First-principles data

TaFeBa2O6 [P4/mmm] | r2SCAN meta-GGA | net magnetic moment μ 0.47 Bohr magnetons per atom
1T-CrSe2, -1.5% biaxial strain in the (0001) plane | DFT-LDA | DOS near EF (about ±0.2 eV) 0.663 states/eV per atom | mean Fermi speed 3.082 10⁵ m/s | spin polarization P close to the Fermi level 75.66 % | max. atomic spin moment ms 2.236 μ_B | strain-induced change in total energy 3.614 meV atom⁻¹ | ⟨σ∥⟩ (tension positive) -1.979 GPa
GeSi2O6 [C2], +2% biaxial strain in the (001) plane | PET-MAD-S 1.6 (machine-learned potential) | volume 13.4 Å3/atom
Ag5Cl4Br [I4/mmm] | PET-OMat-S (machine-learned potential) | elastic constant C44 7.73 GPa
Sn3S2Se4 [C2/m], C2/m order with 56% unlike pairs | HSE06@PBE | computed band gap 1.16 eV
GaIn3PAs3 [Pmm2] | DFT (PBEsol) | formation energy -0.21 eV atom⁻¹
D019 SnTi3 | DFT (PBE) | DOS near EF (about ±0.2 eV) 1.081 states/eV per atom
Cd2SSe [P-4m2], +1.5% biaxial strain in the (001) plane | DFT (PBEsol) | volume 26.7 Å3/atom